Simulation summary

We ran r2SCAN+U on LiFeF4 [P3121] and found that its formation energy is -2.68 eV atom⁻¹.

When monazite-type lanthanum chromate(V) is calculated with DFT (r2SCAN), the formation energy is -2.83 eV atom⁻¹.

We ran DFT (r2SCAN) on BaO₄Sb₂ [C2/c, No. 15] and found that its formation energy is -1.93 eV atom⁻¹.

We ran DFT (r2SCAN) on AsClCu₂O₄ [P2₁/m, No. 11] and found that its formation energy is -0.98 eV atom⁻¹.

We ran r2SCAN+rVV10 on Au₂HgSnTe₄ [Pc, No. 7] and found that its formation energy is -0.06 eV atom⁻¹.

When BrMg₈RbSe₈ [Amm2, No. 38] is calculated with r2SCANh, the formation energy is -1.54 eV atom⁻¹.

When Na₂RbS₄Sb [I4̄2m, No. 121] is calculated with DFT (PBE), the formation energy is -0.84 eV atom⁻¹.

When B₂CrFeO₆ [P2₁/c, No. 14] is calculated with r2SCAN+U, the formation energy is -2.37 eV atom⁻¹.

When InLiN₂Zn [P4̄m2, No. 115] is calculated with r2SCAN+rVV10, the formation energy is -0.26 eV atom⁻¹.

When Br₂Cl₁₁P [C2, No. 5] is calculated with r2SCAN+D3, the formation energy is -0.44 eV atom⁻¹.

When CsCl-type InLa [Pm3̄m, No. 221] is calculated with DFT (PBE), the formation energy is -0.52 eV atom⁻¹.

When Ca2Zn2HfN4 [C2/m] is calculated with DFT (r2SCAN), the formation energy is -0.91 eV atom⁻¹.

Measurements on PbF2 (phase not stated) find a formation enthalpy of -159.5 kcal/mol, or -2.306 eV/atom (298 K). When lead fluoride [I4̄2m, No. 121] is calculated with r2SCAN+rVV10, the formation energy is -2.57 eV atom⁻¹.

We ran DFT (PBE) on B₂F₇K [C2, No. 5] and found that its formation energy is -2.93 eV atom⁻¹.

In the lab, Nb2O5 (phase not stated) shows a formation enthalpy of -463.2 kcal/mol (298 K). When B-niobium pentoxide [C2/c, No. 15] is calculated with DFT (PBE), the formation energy is -2.65 eV atom⁻¹.

When CsLiCaTe2 [I-4m2] is calculated with HSEsol, the formation energy is -1.39 eV atom⁻¹.